Crystal  Symmetry  System  Theory  Result
NbSeS  #160  superlattice with a 4 + 4 repeat  rVV10  electronic DOS in a window of about ±0.4 eV centered on the Fermi energy 0.748 states/eV per atom; G_VRH 24.33 GPa; VRH-averaged elastic modulus E 62.67 GPa; elastic constant C11 149.6 GPa; elastic constant C12 53.77 GPa; elastic constant C13 13.47 GPa
NbRuO4  #65  superlattice with a 1 + 1 repeat  SCAN  electronic DOS in a window of about ±0.4 eV centered on the Fermi energy 0.626 states/eV per atom
SrNiCuSi  #186  -  TASK  electronic DOS in a window of about ±0.4 eV centered on the Fermi energy 0.376 states/eV per atom
CrB-type YGe  -  -  r²SCAN  electronic DOS in a window of about ±0.4 eV centered on the Fermi energy 0.469 states/eV per atom